- Zr6Cr3NiIr2 in Cmmm: SevenNet-0 (machine-learned potential) min. optical phonon freq. at Γ (imag. as negative) 30.96 cm^-1
- Ti<sub>2</sub>PdFeZn<sub>2</sub>In<sub>2</sub> in P-4m2: DFT (PBEsol) (remark: without LO-TO splitting) highest optical phonon frequency at Γ 262 cm^-1
- Hg<sub>2</sub>MgSeTe<sub>2</sub> in Cm: DFT (r2SCAN) formation energy per atom -0.52 eV atom⁻¹
- Mo<sub>2</sub>SnP in Pmn2<sub>1</sub>: DFT (PBEsol) V/N 16.6 Å^3/atom
- MgRuO4 in Pnc2, +1.6% biaxial strain in the (001) plane: SevenNet-0 (machine-learned potential) (remark: without LO-TO splitting) highest optical phonon frequency at Γ 647 cm^-1
- B19 VPt in Pmma, +4.5% uniaxial strain along [001], other dimensions held: DFT (PBEsol) N(E) within ~0.2 eV of E<sub>F</sub> 1.054 states/eV per atom, average band velocity magnitude at E<sub>F</sub> 3.009 10⁵ m/s, energy relative to the unstrained structure 34.16 meV per atom, axial stress under uniaxial loading (tensile positive) 16.48 GPa
- MgTaPt<sub>2</sub> in P4/mmm: DFT (PBEsol) V/N 15.7 Å^3/atom
- In<sub>2</sub>PdNi in P4/mmm: AM05 calculated E<sub>gap</sub> 0.00 eV
- Nb<sub>2</sub>Pt in I4/mcm, at 6 GPa: r²SCAN+SOC V/N 17.2 Å^3/atom
- Ti<sub>2</sub>VMoSi<sub>4</sub> in Pmm2: PET-OMat-S (machine-learned potential) (remark: without LO-TO splitting) highest optical phonon frequency at Γ 422 cm^-1
- Pd<sub>2</sub>Au<sub>7</sub> in P-31m: rSCAN N(E) within ~0.4 eV of E<sub>F</sub> 0.353 states/eV per atom
- GePb<sub>2</sub>Te<sub>3</sub> in P-3m1: hybrid DFT (HSE06) (remark: without LO-TO splitting) highest optical phonon frequency at Γ 142 cm^-1
- Zr<sub>4</sub>C<sub>2</sub>SSe in P-6m2: hybrid DFT (HSE06) V/N 15.7 Å^3/atom
- anti-CdI2-type Ti<sub>2</sub>O in P-3m1, [11-20]–[1-100] shear strain: +4.5%: DFT-LDA min. optical phonon freq. at Γ (imag. as negative) 144.4 cm^-1
- CsRb<sub>2</sub>MgCl<sub>5</sub> in Immm, in the unit cell of CsRb<sub>2</sub>MgBr<sub>5</sub>: HSE06+BSE binding energy E<sub>b</sub> of the lowest-energy direct exciton 1.056 eV, spectral position of the lowest-energy bright exciton 4.555 eV, index of refraction at 589 nm (excitons included) 1.687
- YIn in Pm-3m, in the unit cell of YAg: DFT (PBEsol) N(E) within ~0.2 eV of E<sub>F</sub> 0.386 states/eV per atom, average band velocity magnitude at E<sub>F</sub> 3.631 10⁵ m/s, ħω_p (directional average) 3.130 eV, product of resistivity and electron mean free path, averaged over directions 29.70 10⁻¹⁶ Ω m²